Simulation summary

reaction Al(CH3CH(CH2)CH3)(MeCp)* → Al(CH3CH(CH2)CH3)* + (MeCp)* on Al-terminated D023-ZrAl3(110) by harmonic transition-state theory on r²SCAN+rVV10//rev-vdW-DF2 (remark: the same calculation in rev-vdW-DF2 missed its lab check on barriers; no saddle, as the path falls straight to the products) → log10 of the reverse reaction rate per site in s⁻¹ at unit coverages and 300 °C 10.3
reaction AlH(CH3)2* → AlH(CH3)* + CH3* on Al-terminated γ-TiAl(110) precovered with 4.4 N(CH3)2 per nm², in-plane cell area 1.37 nm² by r²SCAN+rVV10//rev-vdW-DF2 (remark: the same calculation in rev-vdW-DF2 missed its lab check on clean surfaces' barriers; the layer rearranges into a higher form than its reference, and a lower one may exist; only an estimate, as no saddle converged; the slab's lower magnetic state isn't used; the clean surface's value is doubtful; further bonds break past the saddle) → change in apparent activation energy relative to the clean surface, both measured from the gas phase 1.07 eV